DFT results

At the r2SCAN meta-GGA level, Cu substituting for Al at the coincidence interface of RuAl(110) with Ti-terminated TiN(111) (energetically preferred site, 1.64 nm² of interface per solute atom, 13:21 surface cells matched at 11.3°, mismatch strain of 1.7% and -1.2% taken up by TiN) (remark: an idealized interface, with no sites tried inside the TiN) shows a shortest Cu-Ru distance from the solute of 2.54 Å, a shortest Cu-Ti distance from the solute of 2.61 Å, a shortest Cu-Al distance from the solute of 2.94 Å, a shortest Cu-N distance from the solute of 3.41 Å, a Bader charge of the Cu solute of -0.23 e and a Hirshfeld magnetic moment of the Cu solute of 0.00 μB.